First-principles data

Compound & Space group & Method & Result \\
\hline
RaSr$_{2}$In$_{6}$O$_{12}$ & P-6 & r2SCAN & In 5s orbital occupancy per atom 0.6; centre of gravity of the occupied In 5s states with respect to the top of the valence band -4.24 eV; In 5p orbital occupancy per atom 0.8; centre of gravity of the occupied In 5p states with respect to the top of the valence band -2.40 eV; O 2p orbital occupancy per atom 5.0; centre of gravity of the occupied O 2p states with respect to the top of the valence band -1.46 eV \\
Ba3WO5I2 & Cmcm & r2SCAN & Ba 5p orbital occupancy per atom 5.9; centre of gravity of the occupied Ba 5p states with respect to the top of the valence band -10.96 eV; W 5d orbital occupancy per atom 3.2; centre of gravity of the occupied W 5d states with respect to the top of the valence band -3.92 eV; O 2p orbital occupancy per atom 5.1; centre of gravity of the occupied O 2p states with respect to the top of the valence band -2.16 eV \\
ZrMnIn5 & P4/mmm & r2SCAN & Zr 4d orbital occupancy per atom 3.2; occupied Zr 4d band center relative to the Fermi level -2.11 eV; Mn 3d orbital occupancy per atom 5.8; occupied Mn 3d band center relative to the Fermi level -2.59 eV; In 5s orbital occupancy per atom 1.1; occupied In 5s band center relative to the Fermi level -5.91 eV \\
BaYB$_{12}$ & P4/mmm & r2SCAN & Ba 5p orbital occupancy per atom 5.9; occupied Ba 5p band center relative to the Fermi level -13.16 eV; Y 4d orbital occupancy per atom 1.6; occupied Y 4d band center relative to the Fermi level -4.35 eV; B 2p orbital occupancy per atom 2.5; occupied B 2p band center relative to the Fermi level -5.55 eV \\